Calculated properties

| Crystal | System | Theory | Binding energy of occupied level 1, counted from the highest, with levels of like energy grouped [eV] |
|---|---|---|---|
| gaseous Sn(O2CH)2 | name: bis(formato)tin | G0W0@ωB97X-D3(BJ)//ωB97X-D3(BJ) | 9.8 |